antiperovskite Ti3InC in Pm-3m
functional: r²SCAN
DOS within ~0.4 eV of E_F: 0.659 states/eV per atom

TiVGe2Si2 in P2, 2 + 2 superlattice
functional: r²SCAN
DOS within ~0.4 eV of E_F: 0.378 states/eV per atom

Ta2SnSiC4 in No. 156, 1 + 1 superlattice
functional: GGA-PBEsol
DOS within ~0.4 eV of E_F: 0.328 states/eV per atom

LiAg3 in No. 194
functional: RPBE
DOS within ~0.4 eV of E_F: 0.291 states/eV per atom

HfSnH4 in No. 166
functional: LDA
DOS within ~0.4 eV of E_F: 0.242 states/eV per atom

infinite-layer CaFeO2 in No. 123
functional: GGA-PBE
DOS within ~0.4 eV of E_F: 0.437 states/eV per atom
DOS spin polarization near E_F: -56.56 %
largest atomic spin magnetic moment: 2.567 μ_B

Ti2MoWSe8 in P-6m2, 1 + 1 superlattice
functional: r2SCAN+D3(BJ)
DOS within ~0.4 eV of E_F: 0.276 states/eV per atom

HfZrCN in No. 156, 2 + 2 superlattice
functional: LDA
DOS within ~0.4 eV of E_F: 0.251 states/eV per atom

Co2Ni2Si3Ge in No. 6
functional: GGA-PBE
DOS within ~0.4 eV of E_F: 0.383 states/eV per atom

Na6ZnAlSn in No. 8, 1 + 1 superlattice
functional: GGA-PBE
DOS within ~0.4 eV of E_F: 0.354 states/eV per atom

Co2NiPdGeSi3 in Pm, 1 + 1 superlattice
functional: LDA
DOS within ~0.4 eV of E_F: 0.334 states/eV per atom

VWSi2C4 in No. 156, 1 + 1 superlattice
functional: LDA
DOS within ~0.4 eV of E_F: 0.471 states/eV per atom